Simulation summary

- bilayer of a-HfO2 on top of a-SiO2, Hf atom (bonded to 5 O at 1.99 to 2.15 Å; 4.9 Å from the defect's centre; 0.8 Å into the amorphous HfO2 from the interface) at interstitial O (charge 0; 0.3 Å into the amorphous HfO2 from the interface) in a stack: HSE06 ΔSCF (remark: atoms' shifts narrowly missed their lab check; one small model of the interface; a lower structure may be missing; the frozen core made Hf's shifts 21% too large in test molecules) XPS binding-energy shift of Hf 4f from the same atom's defect-free value 0.01 eV